Computed values

| Compound | Symmetry | Theory | Average Zr Bader charge [e] | Average Sb Bader charge [e] | Average As Bader charge [e] |
|---|---|---|---|---|---|
| Zr₅Sb₃As | P6₃/mcm | r2SCAN meta-GGA | 1.22 | -1.56 | -1.40 |